formula; symmetry; method; result
C12H16N6Zn; Fddd; r2SCAN+SOC; "spin-orbit-induced spin splitting in the valence band 0.00 meV; valence-band spin-splitting coefficient α 0.00 eV Å; spin-splitting energy ΔE (CB) 0.00 meV; k-linear conduction-band spin-splitting coefficient 0.00 eV Å"
TlSbH2Cl8; #2; r2SCAN+SOC; "spin-orbit-induced spin splitting in the valence band 0.00 meV; valence-band spin-splitting coefficient α 0.00 eV Å; spin-splitting energy ΔE (CB) 0.00 meV; k-linear conduction-band spin-splitting coefficient 0.00 eV Å"
Al10Ge2O19; #36; r2SCAN+SOC; "spin-orbit-induced spin splitting in the valence band 5 meV; spin-splitting energy ΔE (CB) 0.00 meV"
potassium sodium magnesium phosphide KNaMg2P2; #99; r2SCAN+SOC; "spin-orbit-induced spin splitting in the valence band 0.00 meV; spin-splitting energy ΔE (CB) 0.00 meV"
francium silver titanium selenide Fr2Ag2TiSe4; #21; r2SCAN+SOC; "spin-orbit-induced spin splitting in the valence band 17 meV; spin-splitting energy ΔE (CB) 0.00 meV; k-linear conduction-band spin-splitting coefficient 0.06 eV Å"
ZnLi10P4S16; #1; r2SCAN+SOC; "spin-orbit-induced spin splitting in the valence band 0.00 meV; spin-splitting energy ΔE (CB) 2 meV"
LaAc(AsO4)2; I-4m2; r2SCAN+SOC; "spin-orbit-induced spin splitting in the valence band 0.00 meV; spin-splitting energy ΔE (CB) 0.00 meV"
AgPdIO6; P-31c; r2SCAN+SOC; "spin-orbit-induced spin splitting in the valence band 0.00 meV; valence-band spin-splitting coefficient α 0.00 eV Å; spin-splitting energy ΔE (CB) 0.00 meV; k-linear conduction-band spin-splitting coefficient 0.00 eV Å"
C11H8BrN3O3; #4; r2SCAN+SOC; "spin-orbit-induced spin splitting in the valence band 0.00 meV; spin-splitting energy ΔE (CB) 0.00 meV"
Cs2Al2O(AsO4)2; P-1; r2SCAN+SOC; "spin-orbit-induced spin splitting in the valence band 0.00 meV; valence-band spin-splitting coefficient α 0.00 eV Å; spin-splitting energy ΔE (CB) 0.00 meV; k-linear conduction-band spin-splitting coefficient 0.00 eV Å"
calcium magnesium fluoride CaMgF4; #36; r2SCAN+SOC; "spin-orbit-induced spin splitting in the valence band 5 meV; spin-splitting energy ΔE (CB) 0.00 meV"
sodium phosphide Na3P11; #60; r2SCAN+SOC; "spin-orbit-induced spin splitting in the valence band 0.00 meV; valence-band spin-splitting coefficient α 0.00 eV Å; spin-splitting energy ΔE (CB) 0.00 meV; k-linear conduction-band spin-splitting coefficient 0.00 eV Å"
CuNa2SbS3; #14; r2SCAN+SOC; "spin-orbit-induced spin splitting in the valence band 0.00 meV; valence-band spin-splitting coefficient α 0.00 eV Å; spin-splitting energy ΔE (CB) 0.00 meV; k-linear conduction-band spin-splitting coefficient 0.00 eV Å"
W4Ca3SrBa8O24; #2; r2SCAN+SOC; "spin-orbit-induced spin splitting in the valence band 0.00 meV; valence-band spin-splitting coefficient α 0.00 eV Å; spin-splitting energy ΔE (CB) 0.00 meV; k-linear conduction-band spin-splitting coefficient 0.00 eV Å"
potassium copper fluoride KCuF4; #14; r2SCAN+SOC; "spin-orbit-induced spin splitting in the valence band 0.00 meV; valence-band spin-splitting coefficient α 0.00 eV Å; spin-splitting energy ΔE (CB) 0.00 meV; k-linear conduction-band spin-splitting coefficient 0.00 eV Å"
magnesium nickel oxide Mg6NiO8; #225; r2SCAN+SOC; "spin-orbit-induced spin splitting in the valence band 0.00 meV; valence-band spin-splitting coefficient α 0.00 eV Å; spin-splitting energy ΔE (CB) 0.00 meV; k-linear conduction-band spin-splitting coefficient 0.00 eV Å"
bismuth indium oxide Bi3In5O12; #230; r2SCAN+SOC; "spin-orbit-induced spin splitting in the valence band 0.00 meV; valence-band spin-splitting coefficient α 0.00 eV Å; spin-splitting energy ΔE (CB) 0.00 meV; k-linear conduction-band spin-splitting coefficient 0.00 eV Å"
rubidium magnesium zinc chloride RbMgZnCl5; #15; r2SCAN+SOC; "spin-orbit-induced spin splitting in the valence band 0.00 meV; valence-band spin-splitting coefficient α 0.00 eV Å; spin-splitting energy ΔE (CB) 0.00 meV; k-linear conduction-band spin-splitting coefficient 0.00 eV Å"
barite-type BaSeO4; -; r2SCAN+SOC; "spin-orbit-induced spin splitting in the valence band 0.00 meV; valence-band spin-splitting coefficient α 0.00 eV Å; spin-splitting energy ΔE (CB) 0.00 meV; k-linear conduction-band spin-splitting coefficient 0.00 eV Å"
Cd2Cs2Po2S; #12; r2SCAN+SOC; "spin-orbit-induced spin splitting in the valence band 0.00 meV; valence-band spin-splitting coefficient α 0.00 eV Å; spin-splitting energy ΔE (CB) 0.00 meV; k-linear conduction-band spin-splitting coefficient 0.00 eV Å"
AgBF4; #63; r2SCAN+SOC; "spin-orbit-induced spin splitting in the valence band 0.00 meV; valence-band spin-splitting coefficient α 0.00 eV Å; spin-splitting energy ΔE (CB) 0.00 meV; k-linear conduction-band spin-splitting coefficient 0.00 eV Å"
SnCs4Ge3Br12; #229; r2SCAN+SOC; "spin-orbit-induced spin splitting in the valence band 0.00 meV; valence-band spin-splitting coefficient α 0.00 eV Å; ΔSO (conduction band) 0.26 eV; spin-splitting energy ΔE (CB) 0.00 meV; k-linear conduction-band spin-splitting coefficient 0.00 eV Å"
AcAlWO6; P-31c; r2SCAN+SOC; "spin-orbit-induced spin splitting in the valence band 0.00 meV; valence-band spin-splitting coefficient α 0.00 eV Å; spin-splitting energy ΔE (CB) 0.00 meV; k-linear conduction-band spin-splitting coefficient 0.00 eV Å"
C16H18N2Zn; #2; r2SCAN+SOC; "spin-orbit-induced spin splitting in the valence band 0.00 meV; valence-band spin-splitting coefficient α 0.00 eV Å; spin-splitting energy ΔE (CB) 0.00 meV; k-linear conduction-band spin-splitting coefficient 0.00 eV Å"